DFT (r2SCAN) run on orthorhombic Nd3ReO7 [Cmcm] finished: electron band mass = 4.00 m_e
r2SCAN+rVV10 run on Rb6IBr5 [C2/m] finished: electron band mass = 0.38 m_e
DFT (r2SCAN) run on Ca5(HAsO4)2(AsO4)2·4H2O [C2/c] finished: electron band mass = 0.52 m_e
r2SCAN+rVV10 run on triclinic C18H8F16I2N4 [P-1] finished: electron band mass = 8.90 m_e
DFT (r2SCAN) run on Ba20PtRu11O48 [Pm] finished: electron band mass = 15.00 m_e
r2SCAN+rVV10 run on tetragonal EuIF [P4/nmm] finished: electron band mass = 0.68 m_e
DFT (r2SCAN) run on orthorhombic Tl2PtS2 [Pbam] finished: electron band mass = 0.43 m_e
DFT (r2SCAN) run on monoclinic CsNbO(P2O7) [P2_1/c] finished: electron band mass = 7.10 m_e
r2SCAN+U run on tetragonal CaFe2O4 [I4_1/amd] finished: electron band mass = 15.00 m_e
r2SCAN+U run on triclinic MgMnV5O12 [P1] finished: electron band mass = 3.60 m_e
DFT (r2SCAN) run on tetragonal AmAsO4 [I4_1/a] finished: electron band mass = 13.00 m_e
DFT (r2SCAN) run on rhombohedral GdSiO [R-3m] finished: electron band mass = 0.60 m_e
DFT (r2SCAN) run on CaHf15O31 [P1] finished: electron band mass = 4.00 m_e
r2SCAN+U+rVV10 run on triclinic WHCl6 [P-1] finished: electron band mass = 3.30 m_e
DFT (r2SCAN) run on cubic K2NaAlH6 [Fm-3m] finished: electron band mass = 0.41 m_e
r2SCAN+rVV10 run on triclinic C22H22MnN8O6S2 [P-1] finished: electron band mass = 12.00 m_e